DFT results

According to harmonic transition-state theory on optB88-vdW//rev-vdW-DF2, SiIN(C(CH3)(NCH3))(CH3)_ads → SiN(C(CH3)(NCH3))(CH3)_ads + I_ads on IrSi(011) (Si termination, b < a < c) (remark: the same calculation in rev-vdW-DF2 missed its lab check on barriers) has a log10 of the forward rate constant in s⁻¹ (200 °C) of 8.8, a log10 of the forward rate constant in s⁻¹ (300 °C) of 9.6, a log10 of the forward rate constant in s⁻¹ (400 °C) of 10.1 and a log10 of the backward rate constant in s⁻¹ (300 °C, per site at unit coverages) of 8.7. According to r2SCAN-D4/SMD//B3LYP-D4, the aqueous cleavage of the Si-C bond of SiF-CH2 at a corner of the cage Si4(CH2)6, whose other corners bear H (a cluster model of SiC) by F⁻ (plus 3 explicit H2O, etchant conc. 1 M, proceeding associatively) (remark: this method missed its lab check) has a Gibbs energy barrier at 25 °C (largest rise from the reactants or any minimum reached first) of 155.2 kJ/mol and a log10 of the Eyring rate per bond in s⁻¹ (25 °C, 1 mol/L of etchant) of -14.4. According to binary-encounter-Bethe (BEB) theory on Hartree-Fock orbitals with an ωB97M-V threshold, gaseous MoO(OMe) (name: methoxooxomolybdenum) (remark: not checked against measurements; Hartree-Fock's electronic state may differ from DFT's) has a total electron-impact ionization cross section at 8 eV of 0.0296 Å², a total electron-impact ionization cross section at 10 eV of 0.288 Å², a total electron-impact ionization cross section at 12 eV of 0.605 Å², a total electron-impact ionization cross section at 15 eV of 1.46 Å², a total electron-impact ionization cross section at 20 eV of 3.45 Å² and a total electron-impact ionization cross section at 30 eV of 6.47 Å². At the RPBE//rev-vdW-DF2 level, H atom adsorbed on Mo(110) at a C precoverage of 9.1 nm⁻² (1.75 nm² surface supercell) (remark: the same calculation in rev-vdW-DF2 missed its lab check on clean surfaces; the surface itself rearranges; the layer rearranges into a lower form than its reference; may include a further rebuilding of the surface; the clean surface's cell may differ in width) shows a change in adsorption energy from the clean surface (positive if weaker) of -0.60 eV. According to r2SCAN+rVV10, Y in place of Al at the 180° domain wall on (11-20) in wurtzite AlN (the armchair inversion boundary, charge 0, one defect per 107 Å² of wall) has a shortest bond of Y (at its best place at the wall) of 2.16 Å, a Bader charge of Y (at its best place at the wall) of 1.97 e, a shortest bond of Y (in its preferred domain) of 2.16 Å and a Bader charge of Y (in its preferred domain) of 1.97 e. According to r2SCAN-D4//ωB97X-D3(BJ), the gas-phase dissociative electron attachment e⁻ + GeCl3(NiPr2) → GeCl3⁻ + NiPr2 (remark: not checked against measurements) has a thermochemical threshold energy at 0 K of -1.04 eV. At the r2SCAN on r2SCAN+rVV10 geometries level, a C atom (in C2H6Al; bonded to 3 H and Al; one of 2 alike) of reacted AlMe3 (split into C2H6Al (on Ge) and CH3 (on Si)) on Si0.5Ge0.5(100)-2×1 with 1 ML of H (one on every dimer atom) (areal coverage of 0.82 per square nanometer) (remark: one random arrangement of the alloy; other products may be lower) shows a Bader charge of C (ground state) of -0.62 e, a Bader charge of C (with the core hole, counting its charge) of -1.36 e and an adsorbate's gain of Bader electrons with the core hole (which overstates the charge transfer) of 0.21. At the ωB97M-V//ωB97X-D3(BJ) level, the gas-phase dissociative ionization e⁻ + C6H6 → Ph + H⁺ + 2 e⁻ (parent molecule: benzene) shows a thermochemical threshold energy at 0 K of 18.28 eV. At the r2SCAN+rVV10 level, a freestanding (101)-oriented HfO2 thin film 8 cation layers thick, cut from the ferroelectric orthorhombic Pca2_1 phase (polar along c, added OH⁻/H⁺ ion pairs at 2 per 36 Å² cell, anion on the positive face and cation on the negative) (remark: not checked against measurements) shows a mean bond length of O bound to 2 cations (at the polarization's negative face) of 2.09 Å, a mean Bader charge of O bound to 2 cations (at the polarization's negative face) of -1.34 e, a mean bond length of O bound to 3 cations (at the polarization's negative face) of 2.12 Å, a mean Bader charge of O bound to 3 cations (at the polarization's negative face) of -1.31 e, a mean bond length of OH bound to 2 cations (at the polarization's negative face) of 2.21 Å and a mean Bader charge of OH bound to 2 cations (at the polarization's negative face) of -0.71 e. At the optB88-vdW//rev-vdW-DF2 level, SiBr3N(CH3)2(ads) → N(CH3)2(ads) + SiBr3(ads) on Si-terminated t-MoSi2(112) (remark: the same calculation in rev-vdW-DF2 missed its lab check; only an estimate, as no saddle converged) shows an activation barrier from the adsorbed reactant of 0.86 eV and an energy of the transition state relative to the gas-phase reactant of -0.26 eV. At the r2SCAN meta-GGA level, a defect pair of H at an interstitial site and Fe at an interstitial site in diamond cubic elemental silicon (net magnetization 2 μB (q = +1), 3 μB (q = 0), metastable geometry for q = 0) (remark: one vibration describes it poorly; such values missed their lab check) shows a Huang Rhys factor (charge +1, from the geometry of charge 0) of 11, an effective phonon energy (charge +1, along the +1/0 configuration coordinate) of 51 meV and an effective phonon energy (charge 0, along the +1/0 configuration coordinate) of 27 meV. According to r2SCAN ΔSCF on r2SCAN+rVV10 geometries, a C atom (bonded to 2 H, O and C) of intact adsorbed EtOH on bare (110) face of NiAl (areal coverage of 1.08 per square nanometer) (remark: not checked against measurements; the hole is probably overscreened in this small cell) has a core-level C 1s binding-energy shift (relative to C bonded to 2 H, O and C in gaseous EtOH, after adding the adsorbate-free surface's work function) of -0.49 eV and a final-state (screening) part of the C 1s shift (relative to C bonded to 2 H, O and C in gaseous EtOH, after adding the adsorbate-free surface's work function) of -2.31 eV.